First-principles data

PET-MAD-S 1.6 (machine-learned potential) gives PdPtF6 (R-3) an E_form of -1.42 eV atom⁻¹. r2SCAN predicts that Li₂H₄O₂BrI (Pmm2, no. 25) (+0.5% axial strain in the [001] direction) has an energy difference ΔE with respect to the unstrained lattice of 0.036 meV per atom and a σ (uniaxial, tension positive) of 0.159 GPa. PBEsol gives AgSbSn (I4mm, no. 107) a near-Fermi-level density of states (DOS, window half-width ≈ 0.2 eV) of 0.423 states/eV per atom, a Drude plasma energy ħω_p averaged over directions of 7.622 eV, a free-carrier plasma energy in the ab plane of 8.357 eV, a bare c-axis plasma frequency ω_p,c of 5.884 eV, a product of resistivity and electron mean free path, averaged over directions of 9.948 10⁻¹⁶ Ω m² and an in-plane ρλ product of 8.794 10⁻¹⁶ Ω m². LDA gives Ti₆InBi (P6̄m2, no. 187) (remark: doubtful: it includes the strain energy of another functional's geometry) an E_form of -0.18 eV atom⁻¹. rev-vdW-DF2 predicts that L12 Pd₃Cu has a volume of 14.4 A^3/atom. r2SCAN+D3(BJ)-ATM gives Na₂PdO₂ (Cmc2₁, no. 36) (remark: doubtful) an orientationally averaged effective hole mass (harmonic average) of 2.684 m0. rev-vdW-DF2 gives Zr2Ru (P-3m1) a calculated electronic band gap of 0.00 eV. LAK predicts that Mg₃Zn₃Se₅Te (P3m1, no. 156) (remark: doubtful: it includes the strain energy of another functional's geometry) has an E_form of -1.09 eV atom⁻¹. r2SCAN predicts that AlInN₂ (Pmn2₁, no. 31) has a crystallographic density D_x of 5.529 g cm⁻³, a mean nearest-neighbour (NN) spacing of 1.945 Å, a lattice constant a of 3.295 Å, a b-axis length of 5.861 Å, a unit-cell edge length c of 5.281 Å and an avg. NN distance at the In site (4 neighbors) of 2.143 Å. r2SCAN gives MgHf3O4 (Pm-3m) a lowest ω_opt(Γ) (< 0 if imaginary) of -442.4 cm⁻¹. PBEsol predicts that MoC (Cmcm, no. 63) has a volume of 10.8 A^3/atom. PBEsol predicts that CsRbZnTe (F-43m) has an electron band mass of 0.33 m0. HSE06 gives YHf2TaO8 (I-4m2) a calculated electronic band gap of 4.72 eV. SG4 predicts that La₂Pt₂Cd (C2/m, no. 12) has a calculated electronic band gap of 0.00 eV. HSE06 gives Zr₄Se₃S (I4mm, no. 107) an E_form of -1.43 eV atom⁻¹. PBEsol predicts that IrRh₂Pt (I4̄m2, no. 119) has a product of resistivity and electron mean free path, averaged over directions of 4.333 10⁻¹⁶ Ω m², an in-plane ρλ product of 4.104 10⁻¹⁶ Ω m², a ν_H of 0.272, a polycrystalline longitudinal elastic wave velocity v_l of 5.569 km/s, an aggregate shear-wave velocity V_S of 3.115 km/s and a Debye temperature from elastic wave velocities of 428.4 K. optB88-vdW predicts that HfCuIn (P6₃mc, no. 186) has an E_form of -0.11 eV atom⁻¹. r2SCAN gives RuNi₂Cu (P6̄m2, no. 187) (biaxially strained by -0.5% in the (112̄0) plane) a near-Fermi-level density of states (DOS, window half-width ≈ 0.2 eV) of 0.962 states/eV per atom, an average electron speed at the Fermi level of 3.519 10⁵ m/s, an energy difference ΔE with respect to the unstrained lattice of 0.705 meV per atom and a mean in-plane normal stress in the tension-positive convention of -1.964 GPa. PBEsol gives LiRbKSb (F4̄3m, no. 216) a calculated direct gap E_g,dir of 0.477 eV. r2SCAN+D3(BJ) predicts that NaAgAl₂S₄ (I4̄, no. 82) (under biaxial strain of +2% in the (001) plane, other dimensions fixed) has an energy difference ΔE with respect to the unstrained lattice of 6.999 meV per atom and a mean in-plane normal stress in the tension-positive convention of 2.481 GPa. rev-vdW-DF2 predicts that TaV₂N₃ (P31m, no. 157) has a near-Fermi-level density of states (DOS, window half-width ≈ 0.4 eV) of 0.555 states/eV per atom. HSE06 predicts that BaCaSe₂ (P6₃/mmc, no. 194) has a calculated electronic band gap of 2.63 eV. r2SCAN gives BaSr4N2S2 (C2/m) an E_form of -1.40 eV atom⁻¹. r2SCAN gives NaGdSe₂ (R3̄m, no. 166) (biaxially strained by -2.4% in the (0001) plane) a volume of 25.3 A^3/atom.